First-principles data

According to BEEF-vdW, tetragonal Y2CoAg intermetallic (P4/mmm) has a density of states within about 0.4 eV of the Fermi level of 0.718 states/eV per atom, a spin polarisation near the Fermi level of 1.25 % and a largest spin moment on one atom of 0.920 μB. At the DFT-PBEsol level, Cu incorporated on the Mg sublattice (site 1 of 2) in clinoenstatite-type MgGeO3 (1 in 8) shows a net spin moment of the cell of 1 μB and a largest spin moment on one atom of 0.656 μB. At the DFT-r2SCAN level, the (010) surface of orthorhombic Ba2SrAg intermetallic (Pnma) (11.1 Å film) shows a density of states within about 0.2 eV of the Fermi level of 1.408 states/eV per atom. According to DFT-HSE06, As incorporated on the S sublattice (site 2 of 3) in monoclinic Rb2Ag4S3 (rubidium silver sulfide) (C2/m) (1 in 12) has a substitution energy of 1.9 eV. According to DFT-r2SCAN, tetragonal BeCu2GeSe4 (I-42m) has a density of states within about 0.4 eV of the Fermi level of 0.120 states/eV per atom. According to DFT-r2SCAN, Pb substituting for Al in Y3Zn9Al2 (C2/m) (1 in 4) has a lattice constant a of 13.32 Å, a lattice constant b of 9.554 Å, a lattice constant c of 4.225 Å, a mean distance from the doped site to its 8 nearest neighbours of 2.879 Å and a change in volume per atom of 2.800 %. According to PBEsol+D3(BJ)-ATM, a neutral Sn antisite on the U site in hexagonal URhSn intermetallic (P-62m) (27-atom cell) has a density of states within about 0.4 eV of the Fermi level of 1.804 states/eV per atom, a spin polarisation near the Fermi level of 73.81 %, a net spin moment of the cell of 15.66 μB and a largest spin moment on one atom of 1.829 μB. According to DFT-r2SCAN, the (110) surface of Sc2FePt (P4/mmm) (11.2 Å film) has a surface energy of 1.4 J/m².